DFT results

With HSE, we obtain for ordered Mg0.25Zn0.25Cd0.25Hg0.25Se in I-4, #82 (remark: doubtful: it includes the strain energy of another functional's geometry) an energy relative to the composition-weighted average of Mg2CdHgSe4 and Zn2CdHgSe4 in their I-42m forms of 0.430 meV/atom.